Computed values

aqueous-phase conversion of Zr(OH)3(OHf(OH)3) and H3PO4 into P(O)(OH)2(OHf(OH)3) and Zr(OH)4, in pure water, 1 M undissociated molecules, continuum solvation only; ωB97M-V/SMD//B3LYP-D4 (remark: checked against only a few measurements); reaction Gibbs energy Δ_rG at 25 °C: -22.1 kJ mol⁻¹; ΔE_rxn (electronic): -14.5 kJ mol⁻¹
the aqueous reaction H2O + In(OH)2(OIn(OH)2(H2O))(H2O) → In(OH)3(H2O) + In(OH)3(H2O), undissociated molecules at 1 mol/L in pure water, no explicit solvent; DLPNO-CCSD(T)/CBS//B3LYP-D4 plus ωB97M-V/SMD solvation (remark: checked against only a few measurements); reaction Gibbs energy Δ_rG at 25 °C: 29.2 kJ mol⁻¹
H2O2 + Ge(SiH3)4 reaction yielding H2O + Ge(SiH3)3(OSiH3) in water, in pure water, 1 M undissociated molecules, continuum solvation only; PBE0-D3(BJ)/SMD//B3LYP-D4 (remark: checked against only a few measurements); reaction Gibbs energy Δ_rG at 25 °C: -378.0 kJ mol⁻¹
Si(NH2)3(NHSiH3) + H2O reaction yielding NH3 + Si(OH)(NH2)2(NHSiH3) in water, in pure water, 1 M undissociated molecules, continuum solvation only; ωB97M-V/SMD//B3LYP-D4 (remark: checked against only a few measurements); reaction Gibbs energy Δ_rG at 25 °C: -50.9 kJ mol⁻¹; ΔE_rxn (electronic): -39.9 kJ mol⁻¹